At the r²SCAN+rVV10 level, LiTaO₃(101̄0) (lithium niobate type) covered by Tl(0001) (remark: this method failed a lab check: a work of adhesion's change between two substrates) shows an interfacial cleavage energy of 0.41 J/m2, a metal–substrate work of adhesion Wa (not exceeding 2σ_metal) of 0.41 J/m2 and a contact angle of 97 degrees.
According to r²SCAN+rVV10, Pt₂Si(112) (I4/mmm) deposited on LaVO₄(010) (P2₁/c) (remark: this method failed a lab check: work of separation) has a work of separation (WoS) of 0.94 J/m2.
According to r²SCAN+rVV10, Fm-3m CsH(111) on P2/c MgWO4(010) has a work of separation (WoS) of 0.17 J/m2, a shortest interfacial contact distance of 3.24 Å and an interface dipole barrier of -1.40 eV.
At the r²SCAN+rVV10 level, As₂Te₃(001) (C2/m) deposited on GeSb₂Te₄(0001) (R3̄m) shows a work of separation (WoS) of 0.31 J/m2, a shortest interfacial contact distance of 3.36 Å and an interface dipole barrier of 0.09 eV.
According to r²SCAN+rVV10, Ru₂Si(100) (Pnma) deposited on MgTi₂O₅(001) (Cmcm) (remark: this method failed a lab check: work of separation) has a work of separation (WoS) of 1.81 J/m2.
At the r²SCAN+rVV10 level, YF₃(001) (β-YF3 type) covered by Cd(0001) (remark: this method failed a lab check: a work of adhesion's change between two substrates) shows an interfacial cleavage energy of 0.43 J/m2, a metal–substrate work of adhesion Wa (not exceeding 2σ_metal) of 0.43 J/m2 and a contact angle of 94 degrees.
According to r²SCAN+rVV10, ZnTiO₃(0001) (R3̄) deposited on ThS₂(001) (Pnma) has a work of separation (WoS) of 1.39 J/m2, a shortest interfacial contact distance of 2.31 Å and an interface dipole barrier of -1.16 eV.
At the r²SCAN+rVV10 level, SiC(110) (zinc blende structure) covered by Ta(110) (remark: this method failed its lab check) shows an interfacial cleavage energy of 4.19 J/m2, a metal–substrate work of adhesion Wa (not exceeding 2σ_metal) of 4.19 J/m2 and a contact angle of 62 degrees.
At the r²SCAN+rVV10 level, W(110) (Im3̄m) deposited on Lu₂Si₂O₇(110) (C2/m) (remark: this method failed a lab check: work of separation) shows a work of separation (WoS) of 1.18 J/m2.
According to r²SCAN+rVV10, YbPd(111) (Pm3̄m) deposited on CdSe(101̄0) (P6₃mc) (remark: this method failed a lab check: work of separation) has a work of separation (WoS) of 1.60 J/m2.
According to r²SCAN+rVV10, P21/c MoO2(10-1) on Aem2 Ta3S2(010) has a work of separation (WoS) of 0.29 J/m2, a shortest interfacial contact distance of 2.88 Å and a Φ(MoO₂) − Φ(Ta₃S₂) of -0.13 eV.
At the r²SCAN+rVV10 level, SrSnO₃(001) (Pnma) deposited on YPtSb(110) (F4̄3m) shows a work of separation (WoS) of 2.04 J/m2, a shortest interfacial contact distance of 2.05 Å and an interface dipole barrier of 0.58 eV.
According to r²SCAN+rVV10, Ta₂C(0001) (P3̄m1) deposited on BaSb₂O₆(101̄1) (P3̄1m) (remark: this method failed a lab check: work of separation) has a work of separation (WoS) of 3.82 J/m2.
At the r²SCAN+rVV10 level, TaN(101̄1) (P6̄2m) deposited on Mo(110) (Im3̄m) shows a work of separation (WoS) of 4.00 J/m2, a shortest interfacial contact distance of 1.96 Å and a Φ(TaN) − Φ(Mo) of -0.62 eV.
According to r²SCAN+rVV10, Ta₄N₅(100) (I4/m) deposited on MoO₃(100) (Pnma) (remark: this method failed a lab check: work of separation) has a work of separation (WoS) of 2.65 J/m2.
At the r²SCAN+rVV10 level, InP(110) (F4̄3m) deposited on BaTiO₃(100) (P4mm) shows a work of separation (WoS) of 0.75 J/m2, a shortest interfacial contact distance of 2.25 Å and an interface dipole barrier of 0.12 eV.